| Compound | Symmetry | experiment | Method | Remark | Result |
|---|---|---|---|---|---|
| GaIn4P2Sb3 | Cm | - | DFT (PBEsol) | - | In5P2Sb3–Ga5P2Sb3 mixing energy (Imm2 endmembers as reference) 18.40 meV atom⁻¹ |
| Zn4Li4AsP3 | P-43m | - | MACE-MPA-0 (machine-learned potential) | - | volume 16 Å^3/atom |
| WZ AlAs | - | AlAs (zincblende, F-43m): band gap = 2.15 eV (300 K, indirect) | DFT (PBE) | - | theoretical bandgap 1.8 eV |
| LuGe2NbO8 | I-4m2 | - | DFT (PBE) | doubtful | orientationally averaged effective hole mass (harmonic average) 1.428 m_e |